{"compound": "potassium hexafluoroniobate (KNbF6)", "space_group": "#216", "method": "PBE0", "total magnetic moment per atom [μB per atom]": 0.00}
{"compound": "Cs2TiI6", "space_group": "Fm-3m", "method": "PBE", "total magnetic moment per atom [μB per atom]": 0.00}
{"compound": "Hf2MnFe3", "space_group": "#194", "method": "r2SCAN", "mass density [g/cc]": 10.94, "formation energy ΔE_cp relative to the most competing phases [meV atom⁻¹]": 34, "E_coh per atom [eV atom⁻¹]": 5.20, "N(E_F) [per eV per atom]": 0.39}
{"compound": "B3O4F", "space_group": "Pna21", "method": "r2SCAN", "r2SCAN high-frequency relative permittivity": 2.67}
{"compound": "ordered Rb0.5Na0.5BeF3", "space_group": "#2", "method": "r2SCAN", "total magnetic moment per atom [μB per atom]": 0.00}
{"compound": "K2W3O10", "space_group": "#139", "method": "the learned potential PET-MAD, at its own relaxed structure and not DFT's", "equilibrium volume predicted by a machine-learned interatomic potential [Å3/atom]": 12.66, "ML-potential formation energy at its own relaxed geometry [eV atom⁻¹]": -2.291, "energy above hull (E_hull) from relaxation with only a machine learning interatomic potential [meV atom⁻¹]": 93}
{"compound": "antiperovskite lithium oxybromide", "method": "PBE", "formation energy from the elements [eV atom⁻¹]": -1.70}
{"compound": "CsVMoCl6", "space_group": "#156", "method": "r2SCAN+U+rVV10", "formation energy from the elements [eV atom⁻¹]": -1.65}
{"compound": "fluorosilane (SiH3F)", "space_group": "#36", "method": "rev-vdW-DF2", "formation energy from the elements [eV atom⁻¹]": -0.76}
{"compound": "SrCrSi2O6", "space_group": "#83", "method": "r2SCAN+U", "formation energy from the elements [eV atom⁻¹]": -2.95}
{"compound": "KGeCl3", "space_group": "P212121", "method": "r2SCAN+rVV10", "cell volume per atom [Å3/atom]": 27.8}
{"compound": "Sb2OCl8", "space_group": "#2", "method": "r2SCAN+D4", "cell volume per atom [Å3/atom]": 27.7}
{"compound": "ScMoO3", "space_group": "R-3", "method": "r2SCAN", "calculated direct band gap [eV]": 2.18}
{"compound": "ZrNbN2", "space_group": "P63/mmc", "method": "r2SCAN", "formation energy from the elements [eV atom⁻¹]": -1.53}
{"compound": "perovskite calcium hafnium sulfide", "method": "r2SCAN+D3", "formation energy from the elements [eV atom⁻¹]": -2.08}
{"compound": "V5Ga3", "space_group": "#140", "method": "PBE", "mass density [g/cc]": 6.86, "formation energy ΔE_cp relative to the most competing phases [meV atom⁻¹]": 1, "E_coh per atom [eV atom⁻¹]": 4.54, "N(E_F) [per eV per atom]": 0.90}